First-principles data

an orthorhombic PtO2(010)/rhombohedral LaAlO3(10-14) junction was studied in r2SCAN+rVV10, where its separation work equals 2.82 J m⁻², its minimum interfacial distance equals 1.90 Å and its interface dipole equals 2.39 eV. monolayer SnSe on Pt(110) was studied in r2SCAN+rVV10 with HSE06 band edges (remark: the sheet didn't stay whole; this method failed a lab check: a barrier's change between two contacts, against spectra), where its Schottky barrier to the conduction band equals 0.684 eV and its Schottky barrier to the valence band equals 0.861 eV. Rh(111) on top of orthorhombic perovskite-type LaGaO3(100) was studied in r2SCAN+rVV10 with HSE06 band edges, where its Schottky barrier to the conduction band equals 2.34 eV. Within a dielectric-dependent hybrid with spin–orbit coupling, β-Al0.5In0.25Ga1.25O3/β-Al1.25In0.25Ga0.5O3 on β-Al0.5In0.25Ga1.25O3(010) is found to have a band offset CBM(β-Al1.25In0.25Ga0.5O3) − CBM(β-Al0.5In0.25Ga1.25O3) of 0.514 eV, a calculated bandgap of β-Al0.5In0.25Ga1.25O3 of 5.135 eV and a calculated bandgap of β-Al1.25In0.25Ga0.5O3 of 5.870 eV. NiAs2 on 6H-SiC(000-1) was studied in r2SCAN with HSE06 band edges (remark: this method failed its lab check), where its Schottky barrier to the conduction band equals 1.20 eV and its Schottky barrier to the valence band equals 1.71 eV. Within DFT-r2SCAN, a solid solution of barium in tungsten at a temperature of 450 K is found to have a GB segregation free energy of -3.058 eV, a segregation energy at the most favourable site of -4.056 eV and a lattice volume expansion per solute atom of 7.550 Å^3. Mo0.5W0.5Te2/WSe2 bilayer was studied in r2SCAN+rVV10, where its interlayer binding energy equals 17.37 meV/Å², its d_interlayer equals 3.732 Å and its interface dipole equals -0.047 eV. a NbS2 contact to 1L PdSe2 was studied in r2SCAN+rVV10 with HSE06 band edges (remark: this method failed a lab check: a barrier's change between two contacts, against spectra), where its Schottky barrier to the conduction band equals 1.783 eV and its Schottky barrier to the valence band equals 0.462 eV. a tetragonal VNi3(112) contact on monoclinic Cu2GeSe3(010) was studied in r2SCAN+rVV10 with HSE06 band edges (remark: this method failed a lab check: a barrier's change between two metals on one substrate), where its Schottky barrier to the conduction band equals -0.13 eV and its Schottky barrier to the valence band equals 0.61 eV. ZrIr3 in contact with O-terminated diamond(100) was studied in r2SCAN with HSE06 band edges (remark: this method failed its lab check), where its Schottky barrier to the conduction band equals 3.48 eV and its Schottky barrier to the valence band equals 1.82 eV. Within r2SCAN with HSE06 band edges, ZrSi in contact with AlP(110) (remark: this method failed a lab check: a barrier's change between two contacts on one III–V crystal; this method failed a lab check: a barrier's change between two nitrides or other such compounds on Si or Ge) is found to have a Schottky barrier to the conduction band of 0.86 eV and a Schottky barrier to the valence band of 1.40 eV. YPd3 on AlGaAs2(001) was studied in r2SCAN with HSE06 band edges (remark: this method failed its lab check), where its Schottky barrier to the conduction band equals 0.86 eV and its Schottky barrier to the valence band equals 0.88 eV. largely disordered Y3Mo on an a-Al2O3 substrate was studied in DFT-r2SCAN (remark: a learned potential made the glass), where its separated-electrode WF equals 2.911 eV and its W_sep (unrelaxed) equals 4.700 J m⁻². Within r2SCAN+rVV10, a CsCl-type HoRh(100)/cubic LaAlO3(100) junction is found to have a minimum interfacial distance of 2.17 Å and an interface dipole of 1.54 eV. P42/nmc HfO2(001), distorted by relaxation, on Fm-3m NbN(100) was studied in r2SCAN+rVV10 (remark: an idealized interface; this method failed its lab check), where its ion-relaxed inverse interfacial capacitance Ci⁻¹ equals 0.1 m²/F and its interface contribution to EOT (relaxed ions) equals 0.0 Å. Within r2SCAN+rVV10, a cubic ScAs(100)/tetragonal Ba3In2O6(001) junction (remark: this method failed a lab check: work of separation) is found to have a separation work of 0.84 J m⁻². Within DFT-HSE06, a cubic AlP(110)/cubic CuBr(110) heterostructure (remark: not checked against measurements) is found to have a band offset VBM(AlP) − VBM(CuBr) of -0.26 eV and a band offset CBM(AlP) − CBM(CuBr) of -0.18 eV. Fm-3m NiSi2(110) on F-43m BP(110) was studied in r2SCAN+rVV10 (remark: this method failed a lab check: work of separation), where its separation work equals 2.39 J m⁻². Pm-3m SrHg(110) on Pnma Sb2S3(100) was studied in r2SCAN+rVV10 with HSE06 band edges (remark: this method failed a lab check: a barrier's change between two metals on one substrate), where its Schottky barrier to the conduction band equals 0.53 eV and its Schottky barrier to the valence band equals 1.25 eV. Within r2SCAN with HSE06 band edges, ScAu in contact with GaN(10-10) (remark: this method failed its lab check) is found to have a Schottky barrier to the conduction band of 0.24 eV and a Schottky barrier to the valence band of 2.91 eV. Within r2SCAN+rVV10 with HSE06 band edges, a body-centered cubic V(110) contact on orthorhombic Ca2Ge(011) (remark: this method failed a lab check: a barrier's change between two metals on one substrate) is found to have a Schottky barrier to the conduction band of 0.54 eV and a Schottky barrier to the valence band of 0.16 eV. an orthorhombic SrGd2O4(001)/orthorhombic Ag2O3(010) junction was studied in r2SCAN+rVV10, where its separation work equals 2.25 J m⁻², its minimum interfacial distance equals 1.97 Å and its interface dipole equals -1.91 eV. ZrGe in contact with GaSb(110) was studied in DFT-r2SCAN, where its interface energy E_int equals 0.84 J m⁻². I-42d ZnGeP2(110) on P-4m2 Ga2AsP(112) [zincblende (110)], fit 3 was studied in DFT-HSE06 (remark: not checked against measurements), where its band offset VBM(ZnGeP2) − VBM(Ga2AsP) equals -0.21 eV and its band offset CBM(ZnGeP2) − CBM(Ga2AsP) equals -0.11 eV.